Calculated properties

Compound, Space group, Functional, Reflectance at a wavelength of 450 nm [%], Reflectance at a wavelength of 550 nm [%], Reflectance at a wavelength of 633 nm [%], Reflectance at a wavelength of 650 nm [%]
In3RhSc3Sn2, P-62m, r²SCAN, 51, 52, 49, 50